Computed values

rev-vdW-DF2 with HSE06 band edges gives a Sc-for-Sb substitution (Sc_Sb) in rhombohedral diantimony tritelluride (with the pure elements as reservoirs) (remark: an unsure finite-size correction; not checked against measurements) a midgap formation energy of -2.69 eV and a lowest-formation-energy charge state at midgap of 0.00 e.